Relaxed structures from a DFT study of N on Si's site at the Si core of the basal 30° Shockley partial in SiC (P63mc)

They can include metastable forms and reference structures, such as a clean host or a free molecule. Learned potentials proposed many of the starting structures, and made any amorphous part.

The defect in the perfect supercell (C448NSi447, charge -1), relaxed in r2SCAN:
896
Lattice="18.6574 -20.1532 -1.5388 18.6574 20.1532 1.5388 0 0 12.3107" pbc="T T T"
Si 17.794 -17.588 -0.036
C 17.752 -15.684 0.034
Si 15.997 -15.094 0.008
Si 21.326 -15.093 -0.004
C 15.985 -13.205 0
C 21.326 -13.205 0.007
Si 14.215 -12.587 -0.001
Si 19.543 -12.59 -0.004
Si 24.872 -12.595 0
C 14.211 -10.691 0
C 19.546 -10.69 0
C 24.876 -10.698 0
Si 10.661 -10.077 0
Si 15.992 -10.073 -0.001
Si 21.322 -10.072 0.001
Si 26.652 -10.077 0
C 10.659 -8.188 0
C 15.99 -8.182 0
C 21.324 -8.182 0
C 26.655 -8.188 0
Si 7.105 -7.561 0
Si 12.436 -7.555 0
Si 17.768 -7.553 0
Si 23.101 -7.555 0
Si 28.433 -7.559 0
C 7.103 -5.666 0
C 12.433 -5.66 0
C 17.767 -5.658 0
C 23.102 -5.659 0
C 28.435 -5.664 0
Si 5.325 -5.044 0
Si 10.655 -5.039 0
Si 15.989 -5.037 0
Si 21.324 -5.037 0
Si 26.659 -5.039 0
Si 31.992 -5.044 0
C 5.321 -3.155 0
C 10.653 -3.15 0
C 31.998 -3.156 0
C 15.989 -3.148 0
C 21.325 -3.148 0
C 26.662 -3.15 0
Si 3.541 -2.526 0
Si 8.874 -2.519 0
Si 14.21 -2.519 0
Si 19.547 -2.519 0
Si 24.884 -2.519 0
Si 30.224 -2.52 0
C 35.798 -0.671 0
C 3.545 -0.631 0
C 8.872 -0.625 0
C 14.21 -0.625 0
C 19.548 -0.625 0
C 24.886 -0.625 0
C 30.236 -0.625 0
Si 5.312 0.003 0
Si 10.649 -0.002 0
Si 15.988 -0.003 0
Si 21.327 -0.003 0
Si 26.667 -0.002 0
Si 32.024 0.002 0
C 0.759 -0.672 1.319
C 18.654 -18.254 1.523
Si 20.424 -17.626 1.526
C 15.103 -15.734 1.541
C 20.431 -15.726 1.535
Si 18.651 -15.094 1.542
C 13.327 -13.223 1.539
C 18.662 -13.205 1.545
C 23.987 -13.222 1.54
Si 16.882 -12.588 1.538
Si 22.209 -12.586 1.541
C 11.549 -10.7 1.539
C 16.88 -10.691 1.54
C 22.213 -10.69 1.542
Si 13.326 -10.074 1.539
Si 18.658 -10.072 1.539
Si 23.988 -10.074 1.54
C 7.994 -8.191 1.539
C 13.324 -8.184 1.54
C 18.657 -8.181 1.539
C 23.991 -8.184 1.539
C 29.32 -8.191 1.539
Si 9.77 -7.558 1.539
Si 15.102 -7.554 1.539
Si 20.434 -7.553 1.539
Si 25.767 -7.556 1.539
C 9.767 -5.663 1.539
C 15.1 -5.659 1.539
C 20.435 -5.658 1.539
C 25.769 -5.661 1.539
C 31.101 -5.667 1.539
Si 7.989 -5.04 1.539
Si 13.322 -5.038 1.539
Si 18.657 -5.037 1.539
Si 23.992 -5.037 1.539
Si 29.326 -5.04 1.538
C 7.986 -3.151 1.539
C 29.33 -3.151 1.538
C 13.321 -3.149 1.539
C 18.657 -3.148 1.539
C 23.994 -3.149 1.539
Si 6.206 -2.52 1.538
Si 11.541 -2.519 1.539
Si 16.878 -2.519 1.539
Si 22.216 -2.519 1.539
Si 27.554 -2.519 1.538
Si 32.898 -2.523 1.532
C 6.203 -0.626 1.537
C 11.54 -0.625 1.539
C 16.879 -0.625 1.539
C 22.217 -0.625 1.539
C 27.558 -0.625 1.538
C 32.944 -0.627 1.513
Si 2.585 0.015 1.473
Si 7.979 -0.001 1.539
Si 13.319 -0.003 1.539
Si 18.657 -0.003 1.539
Si 23.996 -0.002 1.539
Si 29.341 -0.001 1.536
Si 34.751 0.015 1.509
C 2.647 1.9 1.526
C 7.985 1.887 1.539
C 13.32 1.886 1.539
C 18.657 1.885 1.539
C 23.994 1.886 1.539
C 29.331 1.887 1.538
C 34.673 1.899 1.534
Si 4.419 2.521 1.535
Si 9.761 2.517 1.539
Si 15.098 2.515 1.539
Si 20.436 2.515 1.539
Si 25.773 2.516 1.539
Si 31.112 2.519 1.536
C 4.443 4.419 1.542
C 9.767 4.412 1.539
C 15.1 4.409 1.539
C 20.435 4.408 1.539
C 25.769 4.411 1.539
C 31.101 4.415 1.538
Si 7.989 5.036 1.539
Si 13.322 5.033 1.539
Si 18.657 5.031 1.539
Si 23.992 5.033 1.539
Si 29.327 5.036 1.538
C 7.993 6.926 1.539
C 13.324 6.92 1.539
C 18.657 6.917 1.539
C 23.99 6.921 1.539
C 29.32 6.926 1.539
Si 16.879 7.548 1.539
Si 22.213 7.549 1.539
Si 11.546 7.553 1.539
Si 27.545 7.555 1.539
C 11.548 9.448 1.539
C 16.879 9.44 1.539
C 22.212 9.442 1.539
C 27.541 9.45 1.539
Si 13.325 10.069 1.539
Si 18.657 10.062 1.539
Si 23.988 10.069 1.539
C 18.657 11.945 1.539
C 13.327 11.957 1.539
C 23.988 11.956 1.539
Si 15.105 12.584 1.539
Si 20.437 12.574 1.539
C 15.108 14.476 1.539
C 20.438 14.458 1.539
Si 18.658 15.061 1.539
C 18.658 16.917 1.539
Si 16.911 17.586 1.539
N 18.657 19.739 1.539
C 3.488 -0.627 3.04
Si 37.294 0.014 2.991
Si 17.778 -17.633 3.068
C 17.772 -15.734 3.082
Si 15.997 -15.114 3.077
Si 21.316 -15.111 3.074
C 15.994 -13.221 3.078
C 21.323 -13.219 3.079
Si 14.218 -12.595 3.077
Si 19.547 -12.585 3.079
Si 24.874 -12.595 3.078
C 14.215 -10.697 3.078
C 19.548 -10.689 3.08
C 24.877 -10.698 3.078
Si 10.661 -10.078 3.078
Si 15.993 -10.073 3.078
Si 21.324 -10.07 3.079
Si 26.653 -10.077 3.078
C 10.659 -8.188 3.078
C 15.99 -8.183 3.078
C 21.324 -8.181 3.078
C 26.656 -8.188 3.078
Si 7.104 -7.56 3.078
Si 12.435 -7.556 3.078
Si 17.768 -7.553 3.077
Si 23.101 -7.554 3.078
Si 28.433 -7.558 3.078
C 7.102 -5.665 3.078
C 12.433 -5.66 3.078
C 17.767 -5.658 3.078
C 23.102 -5.659 3.078
C 28.435 -5.663 3.077
Si 5.323 -5.041 3.077
Si 10.655 -5.038 3.078
Si 15.989 -5.037 3.078
Si 21.324 -5.037 3.078
Si 26.659 -5.038 3.077
Si 31.992 -5.041 3.076
C 5.316 -3.151 3.075
C 31.998 -3.151 3.073
C 10.652 -3.15 3.078
C 15.989 -3.148 3.078
C 21.326 -3.148 3.078
C 26.662 -3.15 3.077
Si 3.531 -2.523 3.068
Si 8.872 -2.519 3.078
Si 14.21 -2.519 3.078
Si 19.547 -2.519 3.078
Si 24.885 -2.519 3.077
Si 30.224 -2.519 3.074
C 8.87 -0.625 3.078
C 14.209 -0.625 3.078
C 19.548 -0.625 3.078
C 24.887 -0.625 3.077
C 30.238 -0.625 3.068
C 35.542 -0.631 3.078
Si 5.287 0 3.06
Si 10.648 -0.002 3.078
Si 15.988 -0.003 3.078
Si 21.327 -0.003 3.078
Si 26.667 -0.002 3.076
Si 32.028 -0.001 3.062
C 5.314 1.887 3.074
C 10.652 1.886 3.078
C 15.988 1.885 3.078
C 21.326 1.885 3.078
C 26.662 1.886 3.077
C 32 1.887 3.073
Si 7.091 2.517 3.076
Si 12.43 2.516 3.078
Si 17.767 2.515 3.078
Si 23.105 2.515 3.078
Si 28.442 2.517 3.076
Si 33.781 2.521 3.067
C 7.103 4.413 3.079
C 12.433 4.41 3.078
C 17.767 4.408 3.078
C 23.102 4.409 3.078
C 28.435 4.412 3.077
Si 5.325 5.039 3.077
Si 10.655 5.034 3.078
Si 15.989 5.031 3.078
Si 21.325 5.031 3.078
Si 26.659 5.034 3.078
Si 31.991 5.038 3.078
C 10.659 6.923 3.078
C 15.99 6.918 3.078
C 21.324 6.918 3.078
C 26.656 6.923 3.078
Si 19.546 7.548 3.078
Si 8.881 7.556 3.078
Si 14.212 7.55 3.078
Si 24.879 7.552 3.078
Si 30.21 7.557 3.078
C 14.213 9.443 3.078
C 19.546 9.44 3.078
C 24.877 9.446 3.078
C 8.884 9.451 3.078
Si 10.661 10.073 3.078
Si 15.99 10.064 3.078
Si 21.324 10.064 3.079
Si 26.653 10.073 3.078
C 15.99 11.949 3.079
C 21.324 11.949 3.08
Si 12.441 12.592 3.078
Si 17.768 12.574 3.081
Si 23.099 12.586 3.078
C 17.769 14.459 3.082
C 23.099 14.478 3.078
Si 15.998 15.097 3.08
Si 21.321 15.096 3.075
C 16.003 16.979 3.079
C 21.317 16.979 3.073
Si 19.53 17.586 3.055
C 18.658 -18.266 4.617
Si 20.431 -17.632 4.617
C 15.107 -15.737 4.617
C 20.434 -15.735 4.617
Si 18.657 -15.113 4.617
C 13.329 -13.226 4.617
C 18.66 -13.218 4.617
C 23.987 -13.224 4.617
Si 16.883 -12.592 4.617
Si 22.209 -12.592 4.617
C 11.55 -10.7 4.617
C 16.881 -10.694 4.617
C 22.213 -10.694 4.617
Si 13.327 -10.076 4.617
Si 18.658 -10.07 4.617
Si 23.988 -10.075 4.617
C 7.994 -8.191 4.617
C 13.324 -8.186 4.617
C 18.656 -8.18 4.617
C 23.99 -8.184 4.617
C 29.321 -8.19 4.617
Si 9.77 -7.557 4.617
Si 15.102 -7.554 4.617
Si 20.434 -7.552 4.617
Si 25.767 -7.556 4.617
C 9.766 -5.662 4.617
C 15.099 -5.659 4.617
C 20.434 -5.657 4.616
C 25.77 -5.661 4.617
C 31.101 -5.665 4.616
Si 7.988 -5.039 4.616
Si 13.322 -5.037 4.617
Si 18.656 -5.036 4.617
Si 23.992 -5.037 4.617
Si 29.326 -5.039 4.616
C 7.983 -3.15 4.616
C 13.32 -3.149 4.617
C 18.657 -3.148 4.617
C 23.994 -3.148 4.617
C 29.33 -3.15 4.615
Si 6.201 -2.519 4.614
Si 11.54 -2.519 4.617
Si 16.878 -2.519 4.617
Si 22.216 -2.519 4.617
Si 27.554 -2.519 4.615
Si 32.883 -2.52 4.615
C 0.874 -0.627 4.571
C 6.185 -0.625 4.608
C 11.539 -0.625 4.618
C 16.879 -0.625 4.617
C 22.218 -0.625 4.617
C 27.559 -0.625 4.614
C 32.886 -0.626 4.615
Si 2.642 0.003 4.601
Si 7.97 -0.002 4.613
Si 13.318 -0.003 4.617
Si 18.658 -0.003 4.617
Si 23.997 -0.002 4.617
Si 29.341 -0.002 4.612
Si 34.662 0.003 4.613
C 2.655 1.891 4.612
C 7.982 1.886 4.616
C 13.32 1.885 4.617
C 18.657 1.885 4.617
C 23.994 1.886 4.617
C 29.331 1.886 4.615
C 34.657 1.89 4.615
Si 4.428 2.52 4.614
Si 9.76 2.516 4.616
Si 15.098 2.515 4.617
Si 20.436 2.515 4.617
Si 25.774 2.516 4.616
Si 31.111 2.516 4.613
C 4.438 4.417 4.616
C 9.767 4.411 4.617
C 15.1 4.409 4.617
C 20.435 4.408 4.617
C 25.769 4.41 4.617
C 31.1 4.413 4.616
Si 7.989 5.035 4.617
Si 13.322 5.033 4.617
Si 18.657 5.031 4.617
Si 23.992 5.033 4.617
Si 29.325 5.035 4.617
C 7.994 6.926 4.617
C 13.324 6.921 4.617
C 18.657 6.918 4.617
C 23.99 6.92 4.617
C 29.321 6.925 4.617
Si 16.879 7.549 4.617
Si 22.213 7.55 4.617
Si 11.547 7.553 4.617
Si 27.545 7.555 4.617
C 11.549 9.448 4.617
C 16.88 9.442 4.617
C 22.212 9.443 4.618
C 27.542 9.45 4.617
Si 13.326 10.07 4.617
Si 18.658 10.064 4.618
Si 23.988 10.07 4.617
C 18.658 11.948 4.619
C 13.327 11.958 4.617
C 23.987 11.957 4.617
Si 15.105 12.586 4.618
Si 20.434 12.584 4.617
C 15.106 14.478 4.619
C 20.434 14.476 4.617
Si 18.655 15.097 4.616
C 18.655 16.98 4.614
Si 16.887 17.627 4.612
Si 19.54 17.631 6.144
Si 17.778 -17.634 6.165
C 17.772 -15.734 6.151
Si 15.997 -15.114 6.157
Si 21.316 -15.111 6.159
C 15.994 -13.221 6.156
C 21.323 -13.219 6.154
Si 14.218 -12.595 6.156
Si 19.547 -12.585 6.154
Si 24.874 -12.595 6.155
C 14.215 -10.697 6.156
C 19.548 -10.689 6.153
C 24.878 -10.698 6.155
Si 10.661 -10.078 6.155
Si 15.993 -10.073 6.155
Si 21.324 -10.07 6.154
Si 26.653 -10.077 6.155
C 10.659 -8.188 6.155
C 15.99 -8.183 6.155
C 21.324 -8.181 6.155
C 26.656 -8.187 6.155
Si 7.105 -7.559 6.155
Si 12.435 -7.556 6.155
Si 17.768 -7.553 6.156
Si 23.101 -7.554 6.155
Si 28.433 -7.558 6.155
C 7.102 -5.665 6.155
C 12.432 -5.66 6.155
C 17.767 -5.658 6.155
C 23.102 -5.659 6.155
C 28.436 -5.662 6.155
Si 5.323 -5.041 6.155
Si 10.654 -5.038 6.155
Si 15.989 -5.037 6.155
Si 21.324 -5.037 6.155
Si 26.66 -5.038 6.155
Si 31.99 -5.04 6.155
C 5.318 -3.153 6.155
C 31.993 -3.152 6.155
C 10.65 -3.149 6.155
C 15.988 -3.148 6.155
C 21.326 -3.148 6.155
C 26.663 -3.149 6.155
Si 3.539 -2.52 6.155
Si 8.869 -2.519 6.156
Si 14.21 -2.519 6.155
Si 19.547 -2.519 6.155
Si 24.885 -2.519 6.155
Si 30.219 -2.519 6.155
C 3.527 -0.624 6.155
C 8.861 -0.625 6.155
C 14.209 -0.625 6.155
C 19.548 -0.625 6.155
C 24.889 -0.625 6.155
C 30.221 -0.626 6.155
C 35.54 -0.627 6.156
Si 5.303 0 6.155
Si 10.644 -0.002 6.155
Si 15.988 -0.003 6.155
Si 21.327 -0.003 6.155
Si 26.67 -0.002 6.155
Si 32 0 6.155
Si 37.31 0.001 6.155
C 5.318 1.889 6.155
C 10.65 1.886 6.155
C 15.988 1.885 6.155
C 21.326 1.885 6.155
C 26.663 1.886 6.155
C 31.995 1.887 6.155
Si 7.093 2.518 6.155
Si 12.429 2.515 6.155
Si 17.767 2.515 6.155
Si 23.105 2.515 6.155
Si 28.443 2.516 6.155
Si 33.774 2.521 6.155
C 7.101 4.413 6.155
C 12.433 4.41 6.156
C 17.767 4.408 6.155
C 23.102 4.409 6.155
C 28.435 4.411 6.155
Si 5.323 5.038 6.155
Si 10.655 5.034 6.156
Si 15.989 5.032 6.155
Si 21.325 5.031 6.155
Si 26.659 5.034 6.155
Si 31.991 5.036 6.155
C 10.659 6.923 6.156
C 15.99 6.919 6.156
C 21.324 6.918 6.156
C 26.656 6.923 6.155
Si 19.547 7.548 6.156
Si 8.881 7.556 6.155
Si 14.213 7.551 6.156
Si 24.879 7.552 6.155
Si 30.211 7.556 6.155
C 14.214 9.445 6.156
C 19.547 9.441 6.156
C 24.877 9.447 6.156
C 8.885 9.451 6.155
Si 10.661 10.074 6.155
Si 15.992 10.068 6.156
Si 21.323 10.067 6.156
Si 26.653 10.073 6.155
C 15.993 11.954 6.156
C 21.323 11.955 6.156
Si 12.441 12.593 6.155
Si 17.77 12.585 6.157
Si 23.098 12.59 6.155
C 17.77 14.478 6.158
C 23.096 14.484 6.155
Si 15.996 15.109 6.155
Si 21.318 15.109 6.154
C 15.998 16.997 6.155
C 21.315 16.996 6.153
C 18.654 -18.254 7.71
Si 20.423 -17.626 7.707
C 15.103 -15.734 7.692
C 20.431 -15.726 7.699
Si 18.651 -15.094 7.691
C 13.327 -13.223 7.695
C 18.662 -13.205 7.688
C 23.987 -13.222 7.693
Si 16.882 -12.588 7.696
Si 22.209 -12.586 7.692
C 11.549 -10.699 7.694
C 16.88 -10.691 7.693
C 22.213 -10.69 7.692
Si 13.326 -10.074 7.694
Si 18.658 -10.072 7.694
Si 23.988 -10.073 7.694
C 7.994 -8.191 7.694
C 13.324 -8.184 7.693
C 18.657 -8.181 7.694
C 23.991 -8.184 7.694
C 29.321 -8.19 7.694
Si 9.77 -7.557 7.694
Si 15.102 -7.554 7.694
Si 20.434 -7.553 7.694
Si 25.767 -7.556 7.694
C 9.766 -5.662 7.694
C 15.1 -5.659 7.694
C 20.435 -5.658 7.694
C 25.77 -5.66 7.694
C 31.101 -5.665 7.695
Si 7.988 -5.039 7.694
Si 13.322 -5.038 7.694
Si 18.657 -5.037 7.694
Si 23.992 -5.037 7.694
Si 29.326 -5.039 7.695
C 7.983 -3.15 7.695
C 13.32 -3.149 7.694
C 18.657 -3.148 7.694
C 23.994 -3.148 7.694
C 29.33 -3.15 7.696
Si 6.201 -2.519 7.697
Si 11.54 -2.519 7.694
Si 16.878 -2.519 7.694
Si 22.216 -2.519 7.694
Si 27.554 -2.519 7.695
Si 32.883 -2.52 7.696
C 0.874 -0.627 7.74
C 6.185 -0.625 7.703
C 11.539 -0.625 7.693
C 16.879 -0.625 7.694
C 22.218 -0.625 7.694
C 27.559 -0.625 7.697
C 32.886 -0.626 7.696
Si 2.642 0.003 7.709
Si 7.97 -0.002 7.698
Si 13.318 -0.003 7.694
Si 18.658 -0.003 7.694
Si 23.997 -0.002 7.694
Si 29.341 -0.002 7.699
Si 34.662 0.003 7.698
C 2.655 1.891 7.699
C 7.982 1.886 7.695
C 13.32 1.885 7.694
C 18.657 1.885 7.694
C 23.994 1.886 7.694
C 29.331 1.886 7.696
C 34.657 1.89 7.696
Si 4.428 2.52 7.697
Si 9.76 2.516 7.695
Si 15.098 2.515 7.694
Si 20.436 2.515 7.694
Si 25.774 2.516 7.694
Si 31.111 2.516 7.698
C 4.438 4.417 7.695
C 9.767 4.411 7.694
C 15.1 4.409 7.694
C 20.435 4.408 7.694
C 25.769 4.41 7.694
C 31.1 4.413 7.695
Si 7.989 5.036 7.694
Si 13.322 5.033 7.694
Si 18.657 5.031 7.694
Si 23.992 5.033 7.694
Si 29.325 5.035 7.694
C 7.994 6.926 7.694
C 13.324 6.921 7.694
C 18.657 6.918 7.694
C 23.99 6.921 7.694
C 29.321 6.925 7.694
Si 16.88 7.549 7.694
Si 11.547 7.554 7.694
Si 22.213 7.55 7.694
Si 27.545 7.555 7.694
C 11.549 9.449 7.694
C 16.881 9.443 7.694
C 22.212 9.444 7.694
C 27.542 9.45 7.694
Si 13.326 10.072 7.694
Si 18.658 10.066 7.694
Si 23.988 10.071 7.694
C 13.328 11.96 7.694
C 18.658 11.953 7.694
C 23.987 11.959 7.694
Si 15.105 12.59 7.694
Si 20.434 12.588 7.694
C 15.107 14.484 7.694
C 20.433 14.482 7.694
Si 18.658 15.111 7.694
C 18.659 17.002 7.694
Si 16.884 17.633 7.694
C 17.752 -15.684 9.2
Si 15.997 -15.094 9.225
Si 21.326 -15.093 9.237
C 15.985 -13.205 9.233
C 21.326 -13.205 9.226
Si 14.215 -12.587 9.234
Si 19.543 -12.59 9.237
Si 24.872 -12.595 9.233
C 14.211 -10.691 9.233
C 19.546 -10.69 9.233
C 24.876 -10.698 9.233
Si 10.661 -10.077 9.233
Si 15.992 -10.073 9.234
Si 21.322 -10.072 9.232
Si 26.652 -10.077 9.233
C 10.659 -8.188 9.233
C 15.99 -8.182 9.233
C 21.324 -8.182 9.233
C 26.656 -8.188 9.233
Si 7.105 -7.56 9.233
Si 12.435 -7.555 9.233
Si 17.768 -7.553 9.233
Si 23.101 -7.554 9.233
Si 28.433 -7.558 9.233
C 7.102 -5.665 9.233
C 12.433 -5.66 9.233
C 17.767 -5.658 9.233
C 23.102 -5.659 9.233
C 28.435 -5.663 9.233
Si 5.323 -5.041 9.234
Si 10.655 -5.038 9.233
Si 15.989 -5.037 9.233
Si 21.324 -5.037 9.233
Si 26.659 -5.038 9.233
Si 31.992 -5.041 9.234
C 5.316 -3.151 9.236
C 31.998 -3.151 9.238
C 10.652 -3.15 9.233
C 15.989 -3.148 9.233
C 21.326 -3.148 9.233
C 26.662 -3.15 9.234
Si 3.531 -2.523 9.243
Si 8.872 -2.519 9.233
Si 14.21 -2.519 9.233
Si 19.547 -2.519 9.233
Si 24.885 -2.519 9.233
Si 30.224 -2.519 9.237
C 8.87 -0.625 9.233
C 14.209 -0.625 9.233
C 19.548 -0.625 9.233
C 24.887 -0.625 9.233
C 30.238 -0.625 9.242
C 35.542 -0.631 9.233
Si 10.648 -0.002 9.233
Si 15.988 -0.003 9.233
Si 21.327 -0.003 9.233
Si 26.667 -0.002 9.234
Si 32.027 -0.001 9.249
C 5.314 1.887 9.237
C 10.652 1.886 9.233
C 15.988 1.885 9.233
C 21.326 1.885 9.233
C 26.662 1.886 9.233
C 32 1.887 9.238
Si 7.091 2.517 9.235
Si 12.43 2.516 9.233
Si 17.767 2.515 9.233
Si 23.104 2.515 9.233
Si 28.442 2.517 9.234
Si 33.781 2.521 9.244
C 7.103 4.413 9.232
C 12.433 4.41 9.233
C 17.767 4.408 9.233
C 23.102 4.409 9.233
C 28.435 4.412 9.234
Si 5.325 5.039 9.234
Si 10.655 5.034 9.233
Si 15.989 5.032 9.233
Si 21.325 5.031 9.233
Si 26.659 5.034 9.233
Si 31.991 5.038 9.233
C 10.659 6.923 9.233
C 15.99 6.919 9.233
C 21.324 6.918 9.233
C 26.656 6.923 9.233
Si 19.547 7.548 9.232
Si 8.881 7.556 9.233
Si 14.213 7.551 9.233
Si 24.879 7.553 9.233
Si 30.21 7.557 9.233
C 14.214 9.445 9.233
C 19.547 9.441 9.232
C 24.877 9.447 9.232
C 8.884 9.452 9.233
Si 10.661 10.074 9.233
Si 15.992 10.068 9.233
Si 21.323 10.068 9.232
Si 26.653 10.073 9.233
C 15.993 11.954 9.232
C 21.323 11.955 9.232
Si 12.441 12.593 9.233
Si 17.77 12.585 9.232
Si 23.098 12.59 9.233
C 17.77 14.478 9.23
C 23.096 14.484 9.233
Si 15.996 15.109 9.233
Si 21.318 15.109 9.234
C 15.998 16.997 9.234
C 21.315 16.996 9.236
Si 19.54 17.631 9.245
Si 17.794 -17.588 9.269
C 3.488 -0.627 9.271
Si 5.287 0 9.251
Si 37.294 0.014 9.32
C 18.657 -17.976 10.772
Si 20.389 -17.587 10.772
C 15.113 -15.726 10.772
C 20.473 -15.684 10.772
Si 18.658 -15.151 10.772
C 13.326 -13.221 10.772
C 18.657 -13.224 10.772
C 23.986 -13.222 10.772
Si 16.886 -12.59 10.772
Si 22.207 -12.588 10.772
C 11.548 -10.699 10.772
C 16.88 -10.691 10.772
C 22.212 -10.691 10.772
Si 13.325 -10.072 10.772
Si 18.657 -10.071 10.772
Si 23.987 -10.074 10.772
C 7.994 -8.191 10.772
C 13.324 -8.183 10.772
C 18.657 -8.18 10.772
C 23.99 -8.184 10.772
C 29.32 -8.191 10.772
Si 9.77 -7.558 10.772
Si 15.102 -7.554 10.772
Si 20.434 -7.553 10.772
Si 25.767 -7.556 10.772
C 9.767 -5.663 10.772
C 15.1 -5.659 10.772
C 20.435 -5.658 10.772
C 25.769 -5.661 10.772
C 31.101 -5.667 10.772
Si 7.989 -5.04 10.772
Si 13.322 -5.038 10.772
Si 18.657 -5.037 10.772
Si 23.992 -5.037 10.772
Si 29.326 -5.04 10.772
C 7.986 -3.151 10.772
C 29.33 -3.151 10.773
C 13.321 -3.149 10.772
C 18.657 -3.148 10.772
C 23.994 -3.149 10.772
Si 6.206 -2.52 10.773
Si 11.541 -2.519 10.772
Si 16.878 -2.519 10.772
Si 22.216 -2.519 10.772
Si 27.554 -2.519 10.773
Si 32.898 -2.523 10.779
C 6.203 -0.626 10.774
C 11.54 -0.625 10.772
C 16.879 -0.625 10.772
C 22.217 -0.625 10.772
C 27.558 -0.625 10.773
C 32.944 -0.627 10.798
Si 2.585 0.015 10.838
Si 7.979 -0.001 10.772
Si 13.319 -0.003 10.772
Si 18.657 -0.003 10.772
Si 23.996 -0.002 10.772
Si 29.341 -0.001 10.775
Si 34.752 0.015 10.802
C 2.647 1.9 10.785
C 7.985 1.887 10.772
C 13.32 1.885 10.772
C 18.657 1.885 10.772
C 23.994 1.886 10.772
C 29.331 1.887 10.773
C 34.673 1.899 10.777
Si 4.419 2.521 10.776
Si 9.761 2.517 10.772
Si 15.098 2.515 10.772
Si 20.436 2.515 10.772
Si 25.773 2.516 10.772
Si 31.112 2.519 10.775
C 4.443 4.419 10.77
C 9.767 4.412 10.772
C 15.1 4.409 10.772
C 20.435 4.408 10.772
C 25.769 4.411 10.772
C 31.102 4.415 10.773
Si 7.989 5.036 10.772
Si 13.322 5.033 10.772
Si 18.657 5.031 10.772
Si 23.992 5.033 10.772
Si 29.327 5.036 10.772
C 7.993 6.926 10.772
C 13.324 6.921 10.772
C 18.657 6.918 10.771
C 23.99 6.921 10.771
C 29.32 6.926 10.772
Si 16.879 7.549 10.771
Si 22.213 7.55 10.771
Si 11.546 7.553 10.772
Si 27.545 7.555 10.772
C 11.549 9.448 10.772
C 16.88 9.442 10.771
C 22.212 9.443 10.771
C 27.541 9.45 10.772
Si 13.326 10.07 10.772
Si 18.658 10.064 10.771
Si 23.988 10.07 10.771
C 18.658 11.948 10.769
C 13.327 11.958 10.772
C 23.987 11.957 10.771
Si 15.105 12.586 10.771
Si 20.434 12.584 10.771
C 15.106 14.478 10.77
C 20.434 14.476 10.772
Si 18.656 15.097 10.772
C 18.655 16.98 10.774
Si 16.887 17.627 10.776
C 0.759 -0.672 10.992
C 5.319 1.89 12.311
C 10.653 1.886 12.311
C 15.989 1.885 12.311
C 21.325 1.885 12.311
C 26.662 1.886 12.311
C 32.001 1.89 12.311
Si 7.093 2.519 12.311
Si 12.43 2.516 12.311
Si 17.767 2.515 12.311
Si 23.104 2.515 12.311
Si 28.442 2.518 12.311
Si 33.786 2.527 12.311
C 7.103 4.414 12.311
C 12.433 4.41 12.311
C 17.767 4.408 12.311
C 23.102 4.409 12.311
C 28.435 4.413 12.311
Si 5.323 5.039 12.311
Si 10.655 5.034 12.311
Si 15.989 5.031 12.311
Si 21.325 5.031 12.31
Si 26.659 5.035 12.311
Si 31.996 5.04 12.311
C 10.658 6.923 12.311
C 15.99 6.918 12.31
C 21.324 6.918 12.31
C 26.656 6.923 12.311
Si 19.546 7.548 12.31
Si 8.88 7.555 12.311
Si 14.212 7.55 12.311
Si 24.879 7.552 12.31
Si 30.21 7.558 12.311
C 14.213 9.444 12.311
C 19.546 9.44 12.31
C 24.877 9.447 12.31
C 8.884 9.451 12.311
Si 10.66 10.073 12.311
Si 15.99 10.064 12.31
Si 21.324 10.064 12.309
Si 26.653 10.073 12.311
C 15.99 11.949 12.31
C 21.324 11.949 12.309
Si 12.441 12.592 12.311
Si 17.768 12.574 12.308
Si 23.099 12.586 12.31
C 17.769 14.459 12.306
C 23.099 14.478 12.311
Si 15.998 15.097 12.309
Si 21.321 15.096 12.314
C 16.003 16.979 12.31
C 21.317 16.979 12.316
Si 19.53 17.586 12.334
